DFT results

With LDA, we obtain for a (010)-oriented TiHfN2 surface (C2/m) (7.7-Å-thick slab) a DOS near EF (about ±0.2 eV) of 0.553 states/eV per atom. Calculations on a (11-20)-oriented AlAg surface (R-3m) (7.3-Å-thick slab) with WC (remark: doubtful: it includes the strain energy of another functional's geometry) yield a surface energy per unit area of 1.1 J/m2.